We ran DFT-HSE06 on V2CuLiMg2O8 [Amm2] and found that its calculated band-gap energy is 2.72 eV.
We ran PET-MAD-S 1.6 (machine-learned potential) on BiHgBaH [P4/nmm] and found that its Voigt–Reuss–Hill shear modulus is 16.31 GPa, its modulus of elasticity (Hill average) is 41.90 GPa, its elastic tensor component C11 is 58.18 GPa, its elastic tensor component C12 is 21.87 GPa, its elastic tensor component C13 is 23.54 GPa and its elastic tensor component C33 is 41.14 GPa.
We ran DFT-r2SCAN on TlSe-type In0.5Ga0.5Te [I4/mcm] (remark: doubtful: differences from other cells or methods may come from unequal k-meshes, smearings or other settings) and found that its lowest ω_opt(Γ) (< 0 if imaginary) is -47.76 1/cm.
When Y2ZnIn [P4/mmm] (+1.2% uniaxial strain along [001]) is calculated with DFT-HSE06, the electronic DOS in a window of about ±0.2 eV centered on the Fermi energy is 0.526 states/eV per atom, the Fermi-surface average of vF is 4.685 10⁵ m/s, the elastic strain energy is 0.884 meV/atom and the uniaxial stress (+ tensile, − compressive) is 0.852 GPa.